First-principles data

DFT-PBE gives Cs2SnBrCl2I3 [Cm, monoclinic] (remark: doubtful) a harmonic mean of the directional hole effective masses of 0.835 m0.
PBE+D3(BJ) gives WMoSTeSe2 [Pm, monoclinic] a harmonic mean of the directional hole effective masses of 0.988 m0 and a ΔE_mix vs. Pmn21 WMoSSe3 and Pmn21 WMoSTe3 of 1.165 meV per atom.
r2SCAN+D3(BJ) gives Mg3I5Cl [P31m] (remark: doubtful) a harmonic mean of the directional hole effective masses of 0.706 m0.
PBEsol+D3 gives a freestanding sheet of Sb2Se3 [Pnma, orthorhombic] (2 layers) a harmonic mean of the directional hole effective masses of 0.573 m0.
DFT (LDA) predicts that Cd4ZnS3Se2 [Imm2, orthorhombic] has a harmonic mean of the directional hole effective masses of 0.211 m0, an arithmetic mean of the Voigt and Reuss shear moduli of 20.12 GPa, a polycrystalline Young's modulus (Hill) of 54.61 GPa, a ν_H of 0.357 and a polycrystalline longitudinal sound velocity of 4.143 km s⁻¹.
DFT-r2SCAN gives a freestanding sheet of BN [P-6m2, hexagonal] (2 layers) a harmonic mean of the directional hole effective masses of 1.434 m0.
DFT-PBEsol predicts that Zr2AsP3S12 [Pm, monoclinic] (remark: doubtful) has a harmonic mean of the directional hole effective masses of 0.844 m0.
rev-vdW-DF2 gives GeBiSbTe4 [C2/m] a harmonic mean of the directional hole effective masses of 0.078 m0.
PW91 predicts that Pb2Ti2O5S [Amm2, orthorhombic] (remark: doubtful) has a harmonic mean of the directional hole effective masses of 0.972 m0.
DFT-r2SCAN gives Sc2Al3InN6 [C2/m, monoclinic] (remark: doubtful) a harmonic mean of the directional hole effective masses of 0.615 m0.
LDA (VWN) gives Ga4TeSSe2 [P3m1, trigonal] a harmonic mean of the directional hole effective masses of 0.248 m0.
DFT-r2SCAN predicts that HfZrCl8 [P2, monoclinic] (remark: doubtful) has a harmonic mean of the directional hole effective masses of 1.986 m0.
PBE+D3 gives a sheet of InTe [R3m] (1 layer) (remark: doubtful) a harmonic mean of the directional hole effective masses of 2.564 m0.
DFT (LDA) predicts that a sheet of MnP2SnSeS5 has a harmonic mean of the directional hole effective masses of 0.825 m0 and a highest spin moment of any atom of 4.036 μ_B.
DFT-PBEsol predicts that Al5GaP2As4 [Cm, monoclinic] has a harmonic mean of the directional hole effective masses of 0.246 m0 and a ΔE_mix vs. Imm2 Ga3PAs2 and Imm2 Al3PAs2 of 3.795 meV per atom.
PBEsol+D3(BJ) predicts that In4Ga2P3As3 [Cm, monoclinic] (remark: doubtful: the gap is so narrow that the bands may be inverted) has a harmonic mean of the directional hole effective masses of 0.060 m0.
optB88-vdW gives Sn2GeZnO4 [Pm] a harmonic mean of the directional hole effective masses of 0.598 m0.
mBJ predicts that Sc3B2Al3N8 [Pm, monoclinic] has a harmonic mean of the directional hole effective masses of 1.440 m0.
DFT-PBE predicts that YScIn2N4 [Pmm2, orthorhombic] (remark: doubtful) has a harmonic mean of the directional hole effective masses of 0.698 m0.
mBJ predicts that Sc2In2AlGaN6 [Cm] has a harmonic mean of the directional hole effective masses of 0.807 m0.
DFT-PBE gives GaScAl2B2N6 [Cm] a harmonic mean of the directional hole effective masses of 1.315 m0 and an ω_max(Γ) of the simulation cell of 1002 cm-1.
DFT-PBEsol gives CdZn5S4TeSe [Cm] (remark: doubtful) a harmonic mean of the directional hole effective masses of 0.299 m0.
DFT-PBE gives In2Al3P2As3 [R3m, rhombohedral] a harmonic mean of the directional hole effective masses of 0.244 m0.
DFT-r2SCAN gives corundum-type Lu2S3 a harmonic mean of the directional hole effective masses of 0.550 m0.
DFT-r2SCAN predicts that ScInSi2O7 [C2, monoclinic] has a harmonic mean of the directional hole effective masses of 2.268 m0.
r2SCAN+D3(BJ) gives CdCl2 [P-4m2, tetragonal] a harmonic mean of the directional hole effective masses of 1.066 m0.
PBE+D3 gives Na2Ag3Cl5 [C2/m, monoclinic] (remark: doubtful) a harmonic mean of the directional hole effective masses of 1.171 m0.
r2SCAN+rVV10 predicts that Ga4Sc3AlO12 [P1, triclinic] has a harmonic mean of the directional hole effective masses of 4.207 m0 and a ΔE_mix vs. Cm GaAlO3 and Cm GaScO3 of -23.95 meV per atom.
r2SCAN+rVV10 predicts that CdPb3O4 [P4mm, tetragonal] has a harmonic mean of the directional hole effective masses of 0.881 m0.
DFT-PBE gives KTaO3 [R-3] a harmonic mean of the directional hole effective masses of 2.264 m0.
DFT-PBEsol gives TiSiCO6 [P2, monoclinic] (remark: doubtful) a harmonic mean of the directional hole effective masses of 1.958 m0.
DFT-PBEsol gives ScBiO2S [Cmcm, orthorhombic] a harmonic mean of the directional hole effective masses of 1.039 m0.